CCSD(T)//ωB97X-D3(BJ) run on gas-phase dissociative electron attachment e⁻ + SiPhCl2 → SiPhCl⁻ + Cl (remark: not checked against measurements) finished: reaction threshold energy from thermochemistry at 0 K = 1.99 eV
CCSD(T)//ωB97X-D3(BJ) run on gas-phase dissociative electron attachment e⁻ + GeMe3(OMe) → GeMe3⁻ + OCH3 (remark: not checked against measurements) finished: reaction threshold energy from thermochemistry at 0 K = 2.88 eV
CCSD(T)//ωB97X-D3(BJ) run on gas-phase dissociative ionization e⁻ + SbCl3(NHMe2) → SbCl2(NHMe2) + Cl⁺ + 2 e⁻ (remark: not checked against measurements) finished: reaction threshold energy from thermochemistry at 0 K = 16.41 eV
r2SCAN-D4//ωB97X-D3(BJ) run on the gas-phase dissociative electron attachment e⁻ + LaCl3(thf) → LaCl3⁻ + THF, thf: tetrahydrofuran (remark: not checked against measurements) finished: reaction threshold energy from thermochemistry at 0 K = -0.18 eV
CCSD(T)//ωB97X-D3(BJ) run on electron-impact ion-pair formation from gas-phase GeCl3(NCO) giving GeCl2(NCO)⁺ and Cl⁻ (remark: not checked against measurements) finished: reaction threshold energy from thermochemistry at 0 K = 8.68 eV
PBE0-D3(BJ)//ωB97X-D3(BJ) run on gas-phase dissociative electron attachment e⁻ + PdCl2(tmeda) → PdCl(tmeda)⁻ (rearranged) + Cl, tmeda: tetramethylethylenediamine (remark: not checked against measurements) finished: reaction threshold energy from thermochemistry at 0 K = 2.45 eV
ωB97M-V//ωB97X-D3(BJ) run on the gas-phase dissociative ionization e⁻ + Hf(NMe2)3(NSi2H6) → Hf(NMe2)2(NSi2H6)⁺ (rearranged) + NMe2 + 2 e⁻ (remark: not checked against measurements) finished: reaction threshold energy from thermochemistry at 0 K = 9.19 eV
r2SCAN-D4//ωB97X-D3(BJ) run on gas-phase ion-pair formation e⁻ + TaCl(NMe2) → TaCl⁻ + NMe2⁺ (rearranged) + e⁻ (remark: not checked against measurements; a ground state's spin is unsure) finished: reaction threshold energy from thermochemistry at 0 K = 9.17 eV
ωB97M-V//ωB97X-D3(BJ) run on gas-phase dissociative ionization e⁻ + BMe2(Me-amd) → BMe2⁺ + Me-amd + 2 e⁻, Me-amd: N,N'-dimethylacetamidinato (remark: not checked against measurements) finished: reaction threshold energy from thermochemistry at 0 K = 11.02 eV
ωB97M-V//ωB97X-D3(BJ) run on gas-phase dissociative ionization e⁻ + CoCp(CO)(thf) → CoCp(thf)⁺ + CO + 2 e⁻, thf: tetrahydrofuran (remark: not checked against measurements; a ground state's spin is unsure) finished: reaction threshold energy from thermochemistry at 0 K = 6.68 eV
CCSD(T)//ωB97X-D3(BJ) run on gas-phase dissociative electron attachment e⁻ + Al(MeCp)Me2 → AlMe2⁻ + MeCp (remark: not checked against measurements) finished: reaction threshold energy from thermochemistry at 0 K = 2.41 eV
r2SCAN-D4//ωB97X-D3(BJ) run on gas-phase dissociative ionization e⁻ + Hf(NMe2)3(NSi2H6) → Hf(NMe2)3⁺ + NSi2H6 + 2 e⁻ (remark: not checked against measurements) finished: reaction threshold energy from thermochemistry at 0 K = 10.12 eV
CCSD(T)//ωB97X-D3(BJ) run on gas-phase dissociative ionization e⁻ + Ni(CO)2(NCMe) → Ni(CO)(NCMe) + CO⁺ + 2 e⁻, NCMe: acetonitrile (remark: not checked against measurements; some of this molecule's thresholds have a large triples correction) finished: reaction threshold energy from thermochemistry at 0 K = 15.19 eV
PBE0-D3(BJ)//ωB97X-D3(BJ) run on gas-phase dissociative electron attachment e⁻ + Fe(chd)(CO)3 → Fe(CO)3⁻ + chd, chd: 1,3-cyclohexadiene (remark: not checked against measurements; the double hybrid and the other functionals disagree; a ground state's spin is unsure) finished: reaction threshold energy from thermochemistry at 0 K = 0.75 eV
ωB97M-V//ωB97X-D3(BJ) run on electron-impact dissociative ionization of gaseous Pd(NH2)(acac) to neutral Pd(NH2) and a rearranged acac⁺ cation, with 2 electrons leaving, acac: acetylacetonato (remark: not checked against measurements) finished: reaction threshold energy from thermochemistry at 0 K = 11.04 eV
ωB97M-V//ωB97X-D3(BJ) run on gas-phase dissociative electron attachment e⁻ + LaH(OiPr)2 → La(OiPr)2⁻ + H (remark: not checked against measurements) finished: reaction threshold energy from thermochemistry at 0 K = 2.21 eV